Within PBEsol, a neutral Ba vacancy in BaMn2Sn2 (I4/mmm) (25-atom cell) is found to have an average outward breathing displacement of the defect's nearest neighbours of -0.013 angstrom and a maximum host-atom displacement Δr$_{max}$ of 0.049 angstrom.
Within r2SCAN, a V$_{\mathrm{O}}^{×}$ center (6-fold site) in La$_{4}$N$_{2}$O$_{3}$ (#12) (45-atom cell) is found to have an average outward breathing displacement of the defect's nearest neighbours of 0.088 angstrom and a maximum host-atom displacement Δr$_{max}$ of 0.117 angstrom.
Within r2SCAN, a V$_{\mathrm{O}}^{×}$ center (site 1 of 3) in SrZrGeO$_{5}$ (#15) (32-atom cell) is found to have an average outward breathing displacement of the defect's nearest neighbours of -0.024 angstrom and a maximum host-atom displacement Δr$_{max}$ of 0.092 angstrom.
Within r2SCAN, a neutral Cu vacancy in MgPdCuO4 (Imma) (28-atom cell) is found to have an average outward breathing displacement of the defect's nearest neighbours of 0.162 angstrom and a maximum host-atom displacement Δr$_{max}$ of 0.210 angstrom.